Computed values

Within r2SCAN+rVV10, one Li atom on free-standing monolayer 1H-MoS<sub>2</sub> with O substituting both S atoms of one column (relaxed adsorption geometry) is found to have a Bader charge of Li of 0.92 e, a shortest Li-O distance of 1.84 Å and a shortest Li-Mo distance of 2.83 Å.
Within r²SCAN, an isolated Li atom dissolved in low-density a-SiO<sub>2</sub> (q = +1 e, averaged over the simulation cells) (remark: the glass is a bond-switching model) is found to have a Bader charge of Li (at the start of migration) of 0.92 e, a net spin moment (at the start of migration) of 0 μB, a distance from Li to its nearest atom (at the start of migration) of 2.00 Å and a strain energy of the glass (at the start of migration) of 0.53 eV.